formula; case; functional; remark; shortest nonbonded Si···F distance between adsorbate Si and surface F [Å]; largest change in d(Si–Si) from the free to the adsorbed molecule [Å]; maximum adsorption-induced Si–H bond length change [Å]
Si2H6 on fluorinated anatase TiO2(101) (5.2 terminal and 5.2 bridging F per nm²); intact molecule, surface coverage 0.86 nm^-2; r2SCAN+rVV10; at best metastable, as a reacted form is lower in r2SCAN+rVV10; 3.26; 0.003; 0.002